Simulation summary

rev-vdW-DF2 run on reaction CH3N(CH3)CHCHN(CH3)CH3* + O* → CH3N(CH3)CHCN(CH3)CH3* + OH* on the Co(0001) surface (remark: not checked against measurements) finished: reaction energy (each species adsorbed separately) = -0.01 eV
r2SCAN+rVV10//rev-vdW-DF2 run on reaction hfac* → CF2C(O)CHC(CF3)O* + F* on Al-terminated θ-CuAl2(001), hfac: hexafluoroacetylacetonate (remark: not checked against measurements; the surface itself rearranges) finished: reaction energy (each species adsorbed separately) = -1.78 eV